First-principles data

* β-silicon nitride [No. 176], Au-for-Si substitution, charge +1, spin 1, about C1 symmetry, nucleus: Si with 4 N at 1.70 to 1.76 Å, 1.76 Å from the atom with the most spin: DD-PBE0 on HSE06 geometries net spin on the atom (in its Voronoi cell) 0.008 electrons
* 4H-silicon carbide, P-for-Si substitution, on the 2a site with 4 C neighbours at a mean 1.88 Å: DFT-HSE06 (remark: this method missed its lab check) highest stable charge 1 e, lowest stable charge 0.00 e